ordered In<sub>0.5</sub>Al<sub>0.5</sub>P (P-4m2, No. 115), As interstitial | DD-RSH-CAM | d<sub>NN</sub>(As–P) at q = +3: 2.40 Å | d<sub>NN</sub>(As–P) at q = +1: 2.31 Å | d<sub>NN</sub>(As–P) at q = 0: 2.27 Å | d<sub>NN</sub>(As–Al) at q = -1: 2.32 Å
m-HfO<sub>2</sub>, Tc-for-Hf substitution, charge -1, spin 1, about C1 symmetry, nucleus: O with 2 Hf at 2.03 to 2.10 Å and 1 Tc at 2.09 Å, 2.09 Å from the atom with the most spin | r²SCAN on HSE06 geometries (remark: in a test radical the isotropic part was over 25% off the all-electron value) | ¹⁷O isotropic hyperfine coupling constant: -0.42 MHz | anisotropic part b of the ¹⁷O hyperfine interaction (A∥ = a<sub>iso</sub> + 2b): -2.60 MHz
amorphous multicomponent oxide with In, Ga and Zn cations in a mole ratio of 1:3:2, O atom (bonded to 2 Ga and 1 Zn; 2.87 Å from the defect) at an O vacancy with one H 2.6 Å away (charge -1; as H on metal; the missing O was bonded to 1 Ga and 3 Zn; the metals nearest to the vacant site are Ga at 1.5 Å, Zn at 1.7 Å, Zn at 1.8 Å, Zn at 3.0 Å and Ga at 3.3 Å) | LAK on r²SCAN geometries (remark: such values missed their lab check; a learned potential made the glass; metals trap two of the electrons, and in HSE06 such forms are almost never as stable as charge +1) | ¹⁷O C_Q: -3.83 MHz
reactant complex of the gas-phase ligand exchange Al(CH3CH(CH3)O)(CH3)2 + Ga(CH3)3 → Al(CH3)3 + Ga(CH3CH(CH3)O)(CH3)2, spin multiplicity 1 | ωB97X-D3(BJ) | Al–O distance (bond broken in the reaction): 1.71 Å | Al-O MBO (bond broken on reaction): 1.14 | Ga–C distance (bond broken in the reaction): 2.18 Å | Ga-C MBO (bond broken on reaction): 0.54 | Al–C distance (bond formed in the reaction): 2.12 Å | Al-C Mayer bond order (bond formed by the reaction): 0.61
β-Si<sub>3</sub>N<sub>4</sub> (P6<sub>3</sub>/m, No. 176), Ge-for-Si substitution neighboring a P-for-Si substitution, charge 0, spin 1/2, about C1 symmetry, nucleus: P with 4 N at 1.57 to 1.67 Å, part of the defect, 3.07 Å from the atom with the most spin | r²SCAN on HSE06 geometries (remark: this charge is never the stable one) | spin-up minus spin-down electron count in the atom's Voronoi cell: 0.053 electrons
zinc blende GaAs, Os-for-Ga substitution, total magnetization (μB): 1 for q = 0, 2 for q = -1 | r²SCAN (remark: the spin is unsure; one charge would lose its carrier to a band; this method missed its lab check) | acceptor ionization energy (0/−): 1.06 eV | E<sub>CBM</sub> - E(0/−): -0.11 eV
amorphous multicomponent oxide with In, Ga and Zn cations in a mole ratio of 4:1:1, O atom (bonded to 2 In, 1 Ga and 1 Zn; 3.47 Å from the defect) at an O vacancy (charge 0; the missing O was bonded to 2 In, 1 Ga and 1 Zn; nearest metals Zn at 1.7 Å, Ga at 1.7 Å, In at 2.4 Å, In at 2.4 Å and Ga at 3.3 Å) | r²SCAN (remark: not checked against measurements; a learned potential made the glass; with the core hole its sign may differ) | O 1s binding energy shift without final-state effects, relative to the O average in the defect-free film: 0.55 eV | O 1s binding energy shift in the initial-state approximation, relative to the same atom without the defect: -0.09 eV
a-SiO<sub>2</sub> between two TaN(001) contacts (4.0 extra O/nm²), interstitial O (3.3 Å into the electrode from the electrode's outer plane; nearest its centre are O at 0.0 Å, Ta at 2.0 Å and Ta at 2.0 Å) in a stack | PBEsol on r²SCAN geometries (remark: atoms' shifts narrowly missed their lab check; one small model of the interface; includes a wider rearrangement of the stack) | defect-induced Ta 4f BE shift without final-state effects (mean of 2 atoms 2.0 Å from the defect center): 0.23 eV | defect-induced Ta 4f XPS binding energy shift in the initial-state approximation for the one atom of the lower-valued of 2 types located 2.1 Å from the center of the defect: -0.30 eV | initial-state contribution to the defect-induced Ta 4f binding-energy shift ΔE<sub>B</sub> of an individual atom 2.1 Å from the defect center (algebraically higher of 2 distinct shifts at that distance): -0.23 eV | defect-induced initial-state N 1s core-level shift for one atom 2.3 Å from the defect center: -1.10 eV | defect-induced chemical shift of the nitrogen 1s binding energy (initial state, one atom, 3rd highest value among 3 environments at 2.4 Å from the defect centre): -1.15 eV | defect-induced ΔE<sub>B</sub>(N 1s) (initial state, one atom 2.4 Å from the defect center, 2nd highest of 3 distinct values there): -0.85 eV
shorted thin-film capacitor of wurtzite-structured Al<sub>0.67</sub>Sc<sub>0.33</sub>N(0001) with Ti-terminated TiN(111) as top and bottom electrodes, 8-cation-plane film with zigzag chains of the minority cation, rock-salt TiN strained to the film lattice, abrupt single-domain model, top interface with Nb substituted for the electrode's first-plane metal, P directed toward it | r²SCAN+rVV10 (remark: not checked against measurements; the electrode is strained by up to 5.6%) | out-of-plane electric field in the film (negative when opposite to the polarization): 5.4 MV/cm
short-circuited RhAl/KNbO<sub>3</sub>/RhAl (001) heterostructure with Rh-terminated RhAl and with KNbO<sub>3</sub> in the tetragonal P4mm phase, N = 16 cation planes, terminations NbO<sub>2</sub> (bottom) and KO (top), RhAl electrodes, CsCl structure, in-plane lattice set by the film, sharp interfaces, single domain, P toward the top interface | TASK on r²SCAN+rVV10 geometries (remark: not checked against measurements; the electrode is strained by up to 5.6%; sensitive to the k-mesh; carriers spilled into the film in r2SCAN+rVV10, so barriers and fields reflect a pinned band edge, not the interface) | out-of-plane electric field in the film (negative when opposite to the polarization): -1.1 MV/cm
reaction Rh(hfac)(CO)2* → Rh(CO)2* + hfac* on Rh(111) precovered with 2.5 I per nm², 1.57 nm² cell, hfac: hexafluoroacetylacetonate | RPBE//rev-vdW-DF2 (remark: the barrier may be too high, as the path starts above the reactants' lowest state; the clean surface's cell may differ in width) | TS energy shift, covered minus clean surface, gas-referenced: 0.41 eV
GaAlAs2 (P-4m2) with Zn on 12.5% of the Al sites (1.4×10²¹ cm⁻³), ordered alloy, periodic array of neutral dopants, at the undoped r2SCAN lattice, no spin-orbit coupling | HSE06 on r²SCAN geometries (remark: not checked against measurements) | shift of the valence band maximum on doping, referenced to the host atomic cores: 0.167 eV | Bloch spectral weight of the VB edge: 95 % | fraction of the valence band edge state on zinc: 3.1 % | conduction-band shift ΔE<sub>c</sub> relative to the undoped crystal, aligned at the host cores: 0.065 eV | Bloch spectral weight of the CB edge: 99 % | zinc character of the conduction band edge: 0.6 %
amorphous InGaZnO4 with 6.9 OH per nm², band of the O-H stretch of OH bonded to Ga and In (one mode per cell) at the reacting site after the step O-SiH2(NEt2)* + H2O → O-SiH2(OH)* + HNEt2 (earlier: SiH2(NEt2)2 binds at O-H and loses NEt2 as HNEt2), 1.2 nm² cell | PBEsol (remark: not checked against measurements; one small patch, and a learned potential made the glass; the product may have lower forms; rough, from few k-points) | IR intensity per cell summed over both in-plane directions: 14 km/mol
alpha-Al2O3 (R-3c), Ca on Al's site next to N on O's site, in its lowest form at each charge | DD-r²SCAN (remark: not checked against measurements) | relaxation volume for q = -1, E<sub>F</sub> at the VBM: 14.9 Å3 | relaxation volume ΔV<sub>rel</sub> of the -1 charge state, Fermi energy at the conduction band edge: 6.9 Å3
HfSiO<sub>4</sub>/Si(001), Si atom (bonded to 1 O at 1.67 Å and 2 Si at 2.32 Å; 0.0 Å from the defect's centre; 0.7 Å into the Si from the interface) at a Si dangling bond (backed by two Si and one O) (charge 0; spin moment 1 μB; 0.7 Å into the Si from the interface) in a stack | HSE06 (remark: one small model of the interface) | IAO-derived net atomic charge q(Si) in the ground state: 0.49 e
Mo2N (I41/amd), free-standing 0.93 nm diameter [100] nanowire, 24 atoms per repeat, as Mo16N8, 300 K, current along the wire | RPBE on rescaled r²SCAN geometries (remark: not checked against measurements) | ballistic conductance G<sub>b</sub>: 5.38 G₀ | Sharvin conductance per unit area: 0.609 ×10¹⁵ S/m² | ratio of ballistic conductance per cross-sectional area to that of the bulk: 0.660 | (σ/τ)/(σ/τ)_bulk at equal constant τ: 0.536
solid C6H18Cl2NSbSi2 (SMILES C[Si](C)(C)[N]([Sb]([Cl])[Cl])[Si](C)(C)C), molecular solid crystallizing in P-1, primitive cell containing 4 formula units | rev-vdW-DF2 | closest intermolecular Sb···H contact: 3.34 Å
surface decomposition of SiCl<sub>2</sub>* to SiCl* + Cl* on the Si termination of Mo<sub>5</sub>Si<sub>3</sub>(110) | rev-vdW-DF2 (remark: this method missed its lab check) | E<sub>a</sub> from the adsorbed reactant: 0.77 eV | energy of the activated complex relative to the reactant in the gas phase: -1.79 eV
amorphous multicomponent oxide with In, Ga and Zn cations in a mole ratio of 3:1:2, Ga atom (bonded to 4 O; 3.88 Å from the defect) at an O vacancy (charge 0; the missing O was bonded to 4 In; nearest metals In at 2.0 Å, In at 2.1 Å, In at 2.2 Å, In at 2.6 Å and Ga at 3.5 Å) | r²SCAN (remark: such values missed their lab check; a learned potential made the glass; includes a lasting rearrangement of the glass) | ⁷¹Ga QCC (C_Q): 12.1 MHz | EFG asymmetry parameter η: 0.33
gaseous IrCl2(NH2), name: amidodichloroiridium | binary-encounter-Bethe (BEB) theory on G0W0 levels//ωB97X-D3(BJ) (remark: not checked against measurements) | total ionisation cross section σ<sub>ion</sub> for 70 eV electrons: 16.8 Å² | total ionisation cross section σ<sub>ion</sub> for 100 eV electrons: 16.2 Å² | total ionisation cross section σ<sub>ion</sub> for 200 eV electrons: 12.7 Å² | total ionisation cross section σ<sub>ion</sub> for 500 eV electrons: 7.41 Å² | total ionisation cross section σ<sub>ion</sub> for 1000 eV electrons: 4.48 Å²
GaN(10-10) with adsorbed NH<sub>2</sub> (one per top Ga) and H (one per top N), reaction NH2* + H2S → SH* + NH3 (surface group's replacement), surface supercell of 0.99 nm² | r²SCAN+rVV10 (remark: not checked against measurements; a higher saddle may lie on the way; the saddle covers only a later part of the step; the saddle covers only part of the step) | reverse activation barrier measured from the adsorbed final state: 1.27 eV
wurtzite ZnO (P6<sub>3</sub>mc, No. 186), Sb-for-Zn substitution, total magnetization (μB): 1 for q = +2, 0 for q = +1 | HISS (remark: one charge is never the lowest (negative U)) | ΔQ in the one-dimensional configuration coordinate diagram (+2/+1): 4.73 amu^½ Å | maximum atomic displacement between charge states +2 and +1: 0.30 Å
the reaction TiI4* → TiI3* + I* on Si/Ti-terminated Ti5Si3(0001) | RPBE//rev-vdW-DF2 (remark: the program warned about an electronic state; it probably has a faster way to split; no saddle, as the path falls straight to the products; further bonds break past the saddle; the top lies below the separated reactants or products) | barrier along the proposed path, relative to the adsorbed reactant: -0.04 eV | E<sub>max</sub>(proposed path) − E(gas-phase reactant): -1.70 eV
gaseous TiCl3(dmp), name: trichloro(3-dimethylaminopropyl)titanium | binary-encounter-Bethe (BEB) theory on G0W0 levels//ωB97X-D3(BJ) (remark: not checked against measurements) | total ionisation cross section σ<sub>ion</sub> for 10 eV electrons: 0.0386 Å² | total ionisation cross section σ<sub>ion</sub> for 12 eV electrons: 0.867 Å² | total ionisation cross section σ<sub>ion</sub> for 15 eV electrons: 4.58 Å² | total ionisation cross section σ<sub>ion</sub> for 20 eV electrons: 11.6 Å² | total ionisation cross section σ<sub>ion</sub> for 30 eV electrons: 21.5 Å² | total ionisation cross section σ<sub>ion</sub> for 50 eV electrons: 29.3 Å²